DFT results

Q: What does PBE give for Ni3B4 [No. 71]?
A: The shear modulus G is 77 GPa and the Young's modulus is 210 GPa.